Calculated properties

amorphous InGaZnO4 (a-InGaZnO4), Zn atom (bonded to 4 O at 1.92 to 2.13 Å), non-defective cell, melt-quench realization 8; LAK on r2SCAN geometries (remark: such values missed their lab check; a learned potential made the glass); ⁶⁷Zn quadrupole coupling constant (C_Q) 30.9 MHz